Computed values

## Ge3S4Se2 (P3m1, no. 156)
rVV10 results
lowest zone-centre optic mode frequency (negative when imaginary): 21.61 1/cm

## CaZr2SeO8 (Cmmm, no. 65), at the lattice parameters of CaZr2TeO8
HISS results
lowest zone-centre optic mode frequency (negative when imaginary): 94.53 1/cm

## BaAuGa2Al (I-4m2, no. 119)
PET-MAD-S 1.6 (machine-learned potential) results
lowest zone-centre optic mode frequency (negative when imaginary): 34.74 1/cm

## Ta2WMoP4 (P3m1)
PBEsol results
lowest zone-centre optic mode frequency (negative when imaginary): 98.76 1/cm
phonon contribution to the basal-plane electrical resistivity at room temperature: 30.21 μΩ cm
phonon contribution to the c-axis resistivity at room temperature: 29.02 μΩ cm
dimensionless electron–phonon coupling λel-ph: 0.447
300 K electron mean free path: 5.253 nm